- Co2ZrMg (space group Fm-3m), +4.5% biaxial strain in the (110) plane: OFR2 theoretical band-gap energy 0.00 eV
- VTiS2Se2 (space group P-3m1), on the lattice of HfVS2Se2: rVV10+SOC total magnetic moment per atom 0.17 Bohr magnetons per atom
- Ag2In2GaSn3 (space group C222), -1% biaxial strain in the (100) plane: v2-sregTM density of states N(E) averaged over approximately EF ± 0.2 eV 0.354 states/eV per atom
- VNbCaO6 (space group Cm), +1.5% shear strain between [010] and [100]: DFT-HSE06 theoretical Eg (direct) 4.076 eV, median optical transition energy E_med 8.126 eV